DFT results

| crystal | case | functional | remark | binding energy of the Cu 2p3/2 photoemission line (zero at the Fermi level, calibrated using one measured line) [eV] | E_B(Cu 2p3/2) − E_B(substrate Cu 2p3/2) [eV] |
|---|---|---|---|---|---|
| bare Cu(100) | surface Cu atom (bonded to 8 Cu, and to Si of the adsorbate; level with the adsorbate-free surface's top heavy atom) beside reacted SiH4 (split into SiH2 (on Cu) and 2 × H (on Cu)), coverage 0.99 per nm² | PBEsol ΔSCF on r2SCAN+rVV10 geometries | its lab check passed, but had no case like this; other products may be lower | 932.74 | -0.07 |